aqueous [VO(H<sub>2</sub>O<sub>2</sub>)(O<sub>2</sub>)(H<sub>2</sub>O)<sub>3</sub>]⁺ ion, pentagonal bipyramidal, singlet, ligand bound by 2 O and 1 OH, protonated at O and coordinated O; ligand, in any protonation state: peroxide; ωB97M-V/SMD//B3LYP-D4 with 12 explicit outer waters; total intrinsic atomic orbital charge on the outer waters: 0.58 e
[VOCl(OH)<sub>3</sub>]²⁻ dissolved in water, trigonal bipyramidal, doublet; ωB97M-V/SMD//B3LYP-D4 with 12 explicit outer waters; total intrinsic atomic orbital charge on the outer waters: -0.59 e
neutral complex [TiF<sub>2</sub>(OH)<sub>2</sub>(H<sub>2</sub>O)<sub>2</sub>] in water, octahedral, singlet; ωB97M-V/SMD//B3LYP-D4 with 12 explicit outer waters; total intrinsic atomic orbital charge on the outer waters: 0.28 e
aqueous [Cu(NCS)(H<sub>2</sub>O)<sub>5</sub>]⁺ ion, octahedral, doublet, ligand bound by 1 N; ligand, in any protonation state: thiocyanate; ωB97M-V/SMD//B3LYP-D4 with 12 explicit outer waters; total intrinsic atomic orbital charge on the outer waters: 0.35 e
[CrO<sub>3</sub>Cl]⁻ dissolved in water, tetrahedral, singlet; ωB97M-V/SMD//B3LYP-D4 with 12 explicit outer waters; total intrinsic atomic orbital charge on the outer waters: -0.19 e
aqueous [NiCl(H<sub>2</sub>O)<sub>5</sub>]⁺ ion, octahedral, triplet; ωB97M-V/SMD//B3LYP-D4 with 12 explicit outer waters; total intrinsic atomic orbital charge on the outer waters: 0.29 e
aqueous [Ni(C<sub>3</sub>H<sub>4</sub>N<sub>2</sub>)(OH)(H<sub>2</sub>O)<sub>4</sub>]⁺ ion, octahedral, triplet, ligand bound by 1 ring N, protonated at ring N; ligand, in any protonation state: imidazole; ωB97M-V/SMD//B3LYP-D4 with 12 explicit outer waters; total intrinsic atomic orbital charge on the outer waters: 0.11 e
aqueous [MoO(O2)2(H2O)2], pentagonal bipyramidal, singlet, ligand bound by 4 O; ligand, in any protonation state: peroxide; ωB97M-V/SMD//B3LYP-D4 with 12 explicit outer waters; total intrinsic atomic orbital charge on the outer waters: 0.24 e